At the rev-vdW-DF2 level, Ag4Ga4S5Se3 in P1 (remark: doubtful: it includes the strain energy of another functional's geometry) shows a mixing energy relative to AgGaS2 and AgGaSe2 in the Pna21 structure of 5.251 meV atom⁻¹.